DFT results

r2SCAN gives AuSnSb [P2$_1$3] a magnetic moment per atom of 0.00 μ_B/atom.